Simulation summary

formula; system; method; remark; result
amorphous Al2O3 with 7.2 OH/nm²; "reaction [C2H5O]* + Mo(NtBu)2(NMe2)2 → NMe2* + [C2H5O]Mo(NtBu)2(NMe2) (Mo(NtBu)2(NMe2)2 = bis(tert-butylimido)bis(dimethylamido)molybdenum) at a full inhibitor layer of ethanol (bound by EtOH + OH* → C2H5O* + H2O; 5.4 per nm²), 1.11 nm² cell, gas at 10 Pa"; transition-state theory on ωB97M-V//r2SCAN+rVV10; "not checked against measurements; from a constrained structure, not a true saddle; one patch of a glass that a learned potential made; the constraint may raise the top; the products lie above the transition state; the slab has a lower form; with estimated vibrations"; log10 γ (γ = reaction probability per collision) at 250 °C -18.3
the gas-phase reaction BMe3 + H2O → BMe2(OH) + CH4; -; CCSD(T)//PBE0-D3(BJ); "not checked against measurements; the barrier from the reactants' complex may be much higher"; apparent enthalpy barrier of the single step at 298 K, relative to infinitely separated reactants 91.0 kJ mol⁻¹
OH-terminated wz-CoO(0001), 5.7 bridge-bonded OH per nm², a model for cobalt's native oxide; reaction MoOF4 → MoOF3* + F*, 1.40 nm² cell; r2SCAN+rVV10; "this method missed its lab check on barriers; a higher saddle may lie on the way; other bonds change too"; E_TS − E(separated reactants) -2.22 eV
B_Al–Sc_Al complex at a (21-30)-oriented 180° domain wall in wurtzite-phase AlN; an IDB* with a kink every 2½ cells, whose step moves those kinks, charge 0, defect at (0.333, 0.667, 0) and (-0.667, -0.333, 0) of the non-polar parent's cell, one defect per 82 Å² of wall; HSE06 on r2SCAN+rVV10 geometries; not checked against measurements; "defect–domain-wall binding energy (positive = attractive) 0.266 eV; absolute energy difference between the two domains 0.000 eV"